Computed values

According to PBE0-D3(BJ)//ωB97X-D3(BJ), the gas-phase DI channel e⁻ + MoO$_{2}$Cl → 2e⁻ + MoOCl⁺ + O (remark: not checked against measurements) has a thermochemical threshold E$_{th}$(0 K) of 14.35 eV.

At the ωB97M-V//ωB97X-D3(BJ) level, the gas-phase electron-impact dissociative ionization e + Rh(O$_{2}$CH)$_{3}$ → Rh(O$_{2}$CH)$_{2}$⁺ + O$_{2}$CH + 2e (remark: not checked against measurements; a ground state's spin is unsure) shows a thermochemical threshold E$_{th}$(0 K) of 12.28 eV.

According to ωB97M-V//ωB97X-D3(BJ), the gas-phase dissociative ionization e⁻ + TiCp(OMe)2 → Ti(OMe)2⁺ + Cp + 2 e⁻ (remark: not checked against measurements) has a thermochemical threshold E$_{th}$(0 K) of 10.37 eV.

At the B2GP-PLYP-D3(BJ)//ωB97X-D3(BJ) level, the gas-phase dissociative ionization e⁻ + Sb(SiMe3) → Sb⁺ + SiMe3 + 2 e⁻ (remark: not checked against measurements; an atom's spin-orbit lowering may be too small) shows a thermochemical threshold E$_{th}$(0 K) of 10.93 eV.

According to ωB97M-V//ωB97X-D3(BJ), the gas-phase dissociative ionization e⁻ + B(iPr)Cl2 → BCl2⁺ + iPr + 2 e⁻ (remark: not checked against measurements) has a thermochemical threshold E$_{th}$(0 K) of 11.49 eV.

At the B2GP-PLYP-D3(BJ)//ωB97X-D3(BJ) level, the gas-phase DI channel e⁻ + GaHCl → 2e⁻ + GaCl⁺ + H (remark: not checked against measurements) shows a thermochemical threshold E$_{th}$(0 K) of 10.74 eV.

According to ωB97M-V//ωB97X-D3(BJ), the gas-phase ion-pair formation e⁻ + Hf(OMe)4(AsH3) → Hf(OMe)4⁻ + AsH3⁺ + e⁻ (remark: not checked against measurements) has a thermochemical threshold E$_{th}$(0 K) of 10.55 eV.

At the ωB97M-V//ωB97X-D3(BJ) level, the gas-phase dissociative electron attachment e⁻ + W(CO)4(NCMe) → W(CO)3(NCMe)⁻ + CO (NCMe: acetonitrile) (remark: not checked against measurements) shows a thermochemical threshold E$_{th}$(0 K) of 0.20 eV.

At the ωB97M-V//ωB97X-D3(BJ) level, the gas-phase dissociative ionization e⁻ + InMe3(NH3) → InMe3 + NH3⁺ + 2 e⁻ (remark: not checked against measurements) shows a thermochemical threshold E$_{th}$(0 K) of 10.75 eV.

At the B2GP-PLYP-D3(BJ)//ωB97X-D3(BJ) level, electron-induced dipolar dissociation (DD) of an isolated AlI molecule into Al⁺ and I⁻ (remark: not checked against measurements) shows a thermochemical threshold E$_{th}$(0 K) of 6.67 eV.

According to ωB97M-V//ωB97X-D3(BJ), the gas-phase dissociative electron attachment e⁻ + Ru(allyl)2(CO) → Ru(allyl)(CO) + allyl⁻ (remark: not checked against measurements) has a thermochemical threshold E$_{th}$(0 K) of 2.30 eV.

According to r2SCAN-D4//ωB97X-D3(BJ), the gas-phase ion-pair formation e⁻ + Bi(vinyl) → Bi⁺ + C2H3⁻ + e⁻ (remark: not checked against measurements; an atom's spin-orbit lowering may be too small) has a thermochemical threshold E$_{th}$(0 K) of 9.06 eV.